Calculated properties

1. CuScS2 [I-42d], +1.12% shear strain between [001] and [110]: r2SCAN meta-GGA lowest optical phonon at the zone centre (negative if imaginary) 65.47 cm⁻¹, mean electronic relative permittivity 7.555, long-wavelength refractive index (mean over directions) 2.749
2. SrAgCuZn [R3m]: DFT (PBEsol) lowest optical phonon at the zone centre (negative if imaginary) 76.46 cm⁻¹, resistivity from phonons at 300 K (in the basal plane) 8.228 μΩ cm, resistivity from phonons at 300 K (along c) 28.83 μΩ cm, electron-phonon coupling constant λ 0.366, electrons' mean free path at 300 K 11.22 nm
3. TiSe2 [Pbcn]: PET-OMAD-S (machine-learned potential) lowest optical phonon at the zone centre (negative if imaginary) 65.42 cm⁻¹
4. La2S3 [Fddd]: r2SCAN meta-GGA lowest optical phonon at the zone centre (negative if imaginary) 31.64 cm⁻¹, mean electronic relative permittivity 4.933, long-wavelength refractive index (mean over directions) 2.221 [measured: La2S3 (phase not stated): refractive index 2.85 (at 589 nm, only one index listed); La2S3 (γ, Th3P4-defect structure, I-43d): electronic permittivity 7]
5. RhCu2Ga [P4/mmm]: HSE06 hybrid DFT lowest optical phonon at the zone centre (negative if imaginary) 142.8 cm⁻¹
6. KBeSb [P63/mmc]: DFT (PBEsol) lowest optical phonon at the zone centre (negative if imaginary) 46.67 cm⁻¹
7. Cu3SeF2 [Immm], in the Ag3SeF2 lattice: r2SCAN meta-GGA lowest optical phonon at the zone centre (negative if imaginary) -59.77 cm⁻¹
8. Li4OBr2 [I4/mmm], uniaxially strained by +1.5% along [110]: HSE06 hybrid DFT lowest optical phonon at the zone centre (negative if imaginary) 82.25 cm⁻¹
9. Ge7C [Cm]: SevenNet-0 (machine-learned potential) (remark: doubtful: it relaxed to a cell whose proportions differ from the given one's by over 8%) lowest optical phonon at the zone centre (negative if imaginary) 54.51 cm⁻¹
10. InSbS3 [Cmc21], uniaxially strained by -2.4% along [010]: PET-OMat-S+D3(BJ) (machine-learned potential) lowest optical phonon at the zone centre (negative if imaginary) 36.69 cm⁻¹
11. FeGa2S4 [P-42m], in the FeGa2Se4 lattice: DFT (PBEsol) lowest optical phonon at the zone centre (negative if imaginary) 102.6 cm⁻¹
12. SnGeO4 [Pmmm], +1.5% uniaxial strain along [100]: r2SCAN meta-GGA lowest optical phonon at the zone centre (negative if imaginary) 95.22 cm⁻¹
13. ordered AlP0.625Sb0.375 [Pm], +2.25% equibiaxial strain in (010): r2SCAN meta-GGA lowest optical phonon at the zone centre (negative if imaginary) 52.32 cm⁻¹
14. Ag2HgGeS2TeSe [P1], in the Ag2HgSnS2TeSe lattice: MACE-MPA-0 (machine-learned potential) lowest optical phonon at the zone centre (negative if imaginary) 18.20 cm⁻¹
15. Au3Cd2 [I4/mmm], in the Au3Ag2 lattice: DFT (PBEsol) lowest optical phonon at the zone centre (negative if imaginary) 48.63 cm⁻¹
16. dhcp Pd, uniaxially strained by +0.8% along [11-20]: MACE-MPA-0 (machine-learned potential) lowest optical phonon at the zone centre (negative if imaginary) 54.84 cm⁻¹
17. Cs2TiF4Cl2 [C2/m], at 2 GPa: HISS lowest optical phonon at the zone centre (negative if imaginary) 37.62 cm⁻¹
18. Li3F2Cl [P-3m1]: WC lowest optical phonon at the zone centre (negative if imaginary) 103.2 cm⁻¹
19. SrZnWO5 [C2/c]: PET-OMat-S (machine-learned potential) lowest optical phonon at the zone centre (negative if imaginary) 62.25 cm⁻¹
20. KAlGeO4 [I-4]: DFT-LDA lowest optical phonon at the zone centre (negative if imaginary) 116.2 cm⁻¹
21. Sn2CN4 [Aea2]: r2SCAN meta-GGA lowest optical phonon at the zone centre (negative if imaginary) 39.17 cm⁻¹, mean electronic relative permittivity 4.056, long-wavelength refractive index (mean over directions) 2.014
22. HfSn2Se6 [R-3], at 2 GPa: rVV10 lowest optical phonon at the zone centre (negative if imaginary) 26.96 cm⁻¹
23. Ba2GaO4 [I4/mmm]: SevenNet-0 (machine-learned potential) lowest optical phonon at the zone centre (negative if imaginary) 87.13 cm⁻¹
24. CaLa2Mg [P4mm]: DFT (PBEsol) lowest optical phonon at the zone centre (negative if imaginary) 64.42 cm⁻¹
25. Zr3Sc2Zn [P4/mmm]: BEEF-vdW lowest optical phonon at the zone centre (negative if imaginary) 67.24 cm⁻¹
26. Mg4IrCu [I422], under 5 GPa: vdW-DF-cx lowest optical phonon at the zone centre (negative if imaginary) 125.6 cm⁻¹
27. LaTiNi2Zn [I-4m2]: HSE06 hybrid DFT lowest optical phonon at the zone centre (negative if imaginary) 78.17 cm⁻¹
28. NaTaOCl4 [C2], -2.4% biaxial strain in the (100) plane: MACE-MPA-0+D3(BJ) (machine-learned potential) lowest optical phonon at the zone centre (negative if imaginary) -56.34 cm⁻¹
29. TiSiO4 [F-43m], +3% biaxial strain in the (001) plane: DFT (PBEsol) lowest optical phonon at the zone centre (negative if imaginary) 69.32 cm⁻¹
30. ordered GaP0.75As0.25 [P3m1], biaxially strained by +1% in the (11-20) plane, cell otherwise fixed: DFT (PBEsol) lowest optical phonon at the zone centre (negative if imaginary) 55.33 cm⁻¹
31. Mg3BN3 [P63/mmc], +3% uniaxial strain along [1-100], other dimensions held: r2SCAN meta-GGA lowest optical phonon at the zone centre (negative if imaginary) 54.35 cm⁻¹, mean electronic relative permittivity 3.855, long-wavelength refractive index (mean over directions) 1.964
32. BaAgBiTe3 [P21/m]: r2SCAN meta-GGA lowest optical phonon at the zone centre (negative if imaginary) 25.73 cm⁻¹, mean lattice thermal conductivity at 300 K 0.773 W/(m K), mean lattice thermal conductivity at 300 K with a single isotope of each element 0.774 W/(m K)